Computed values

Crystal & Space group & Functional & Shear modulus [GPa] & Young's modulus [GPa] & Poisson ratio & Density [g/cm³] & Hydrostatic bulk modulus [GPa] & Universal anisotropy index \\
\hline
BaSrMgIn & F-43m & r2SCAN meta-GGA & 14.2 & 35.4 & 0.25 & 4.06 & 23.2 & 2.6 \\
orthorhombic CaFeB4 & Cmmm, #65 & r2SCAN meta-GGA & 182 & 408 & 0.12 & 4.09 & 179 & 0.08 \\
monoclinic FeO(SO4) & C2/c, #15 & r2SCAN+U & 37.7 & 93.7 & 0.24 & 3.42 & 59.1 & 1.4 \\
MgSc3S4 & I4/mmm & r2SCAN meta-GGA & 60.8 & 151 & 0.25 & 3.37 & 99.1 & 0.76 \\
monoclinic NiAuZn & Cm, #8 & r2SCAN meta-GGA & 50.4 & 137 & 0.36 & 12.9 & 157 & 0.81 \\
CaPdAgGe2 & I-4m2 & r2SCAN meta-GGA & 31.4 & 84.0 & 0.34 & 6.81 & 86.3 & 0.34 \\
orthorhombic MgCdS2 & Pmn21, #31 & r2SCAN meta-GGA & 19.7 & 52.6 & 0.34 & 3.79 & 52.9 & 1.9 \\
orthorhombic LuGe2 & Cmcm, #63 & r2SCAN meta-GGA & 52.4 & 129 & 0.23 & 8.88 & 78.0 & 0.98 \\
tetragonal TiNiIr2 & P4/mmm, #123 & r2SCAN meta-GGA & 156 & 394 & 0.27 & 15.2 & 281 & 0.49 \\
tetragonal TaNbSi2As2 & P4mm, #99 & r2SCAN meta-GGA & 106 & 262 & 0.23 & 8.23 & 164 & 0.21 \\
ScZr7 & Immm & r2SCAN meta-GGA & 47.4 & 120 & 0.26 & 6.04 & 84.8 & 0.30 \\
triclinic C9H7BrO2 & P1, #1 & r2SCAN+rVV10 & 5.4 & 14.4 & 0.33 & 2.00 & 13.7 & 9.2 \\
orthorhombic SrRh5As2 & Immm, #71 & r2SCAN meta-GGA & 64.5 & 170 & 0.32 & 9.27 & 152 & 0.74 \\
orthorhombic Ba3Ag2In9 & Immm, #71 & r2SCAN meta-GGA & 26.1 & 64.8 & 0.24 & 6.96 & 41.4 & 0.45 \\
monoclinic YMnF5 & C2/c, #15 & r2SCAN+U & 30.3 & 81.5 & 0.35 & 3.65 & 87.0 & 4.5 \\
rhombohedral Nb2VMo2 & R-3m, #166 & r2SCAN meta-GGA & 71.9 & 194 & 0.35 & 8.90 & 213 & 0.90 \\
monoclinic Ru2Rh3Pt2 & C2/m, #12 & r2SCAN meta-GGA & 165 & 418 & 0.26 & 15.2 & 296 & 0.25 \\
tetragonal MgGa2SiAs4 & I-42m, #121 & r2SCAN meta-GGA & 39.2 & 98.9 & 0.26 & 4.41 & 68.7 & 0.53 \\
tetragonal Ti5TaIn2 & I4/mmm, #139 & r2SCAN meta-GGA & 52.8 & 137 & 0.30 & 7.37 & 112 & 1.5 \\
tetragonal LaPt3As & P4/nmm, #129 & r2SCAN meta-GGA & 60.7 & 161 & 0.32 & 13.7 & 151 & 0.04 \\
tetragonal CrRhPdPt & P4mm, #99 & r2SCAN meta-GGA & 103 & 266 & 0.29 & 13.3 & 212 & 0.54 \\
orthorhombic AlSnO(BO3) & Pnma, #62 & r2SCAN meta-GGA & 67.7 & 165 & 0.22 & 4.60 & 95.0 & 1.4 \\
monoclinic SnGe2O6 & C2/c, #15 & r2SCAN meta-GGA & 50.3 & 124 & 0.23 & 5.00 & 76.9 & 0.29 \\
tetragonal ThPd2Si2 & I4/mmm, #139 & r2SCAN meta-GGA & 68.3 & 179 & 0.31 & 9.32 & 154 & 0.24 \\
BaGaSbS4 & P21/m & r2SCAN+rVV10 & 9.4 & 24.5 & 0.30 & 4.04 & 14.4 & 18 \\
orthorhombic TiIrO4 & Cmmm, #65 & r2SCAN meta-GGA & 105 & 279 & 0.32 & 7.94 & 260 & 2.7 \\
Al2SbAs & I-42d & r2SCAN+rVV10 & 37.8 & 95.3 & 0.26 & 4.04 & 66.4 & 0.50 \\
La4Ni2Ru & I-42d & r2SCAN meta-GGA & 10.8 & 30.4 & 0.40 & 7.29 & 51.1 & 1.8 \\
hexagonal Sc4GeN3 & P63/mmc, #194 & r2SCAN meta-GGA & 120 & 289 & 0.20 & 4.59 & 162 & 0.00 \\
orthorhombic Ca7Sn2GeN2 & Cmmm, #65 & r2SCAN meta-GGA & 43.2 & 102 & 0.18 & 3.66 & 52.5 & 0.06 \\
tetragonal ScRhPtGa & I-4m2, #119 & r2SCAN meta-GGA & 73.9 & 195 & 0.32 & 11.2 & 178 & 0.74 \\
Tb3MnB7 & Cmcm & r2SCAN meta-GGA & 145 & 335 & 0.16 & 7.92 & 163 & 0.07 \\